Computed values

Crystal  Space group  System  Method  Remark  Density of states within about 0.2 eV of the Fermi energy [states/eV per atom]
Ti2NbV2Fe intermetallic  C2/m, No. 12  -1.5% biaxial strain parallel to (100)  HSE06  doubtful: the average over energy may be far from the value at the Fermi level itself, and can even change the other way  0.460